First-principles data

[r2SCAN] SbNbO4 in Cmc2_1, no. 36, (001) in-plane biaxial strain of +0.8% (remark: without LO-TO splitting): highest zone-center phonon = 880 cm⁻¹
[PBEsol] Nb4AsP3 in C2, +1.5% biaxial strain in the (001) plane (remark: without LO-TO splitting): highest zone-center phonon = 390 cm⁻¹
[SG4] AlP in P42/mnm (remark: without LO-TO splitting): highest zone-center phonon = 463 cm⁻¹
[HSE06] Cd3HgZn2Te6 in Cm, +1% biaxial strain in the (100) plane (remark: without LO-TO splitting): highest zone-center phonon = 173 cm⁻¹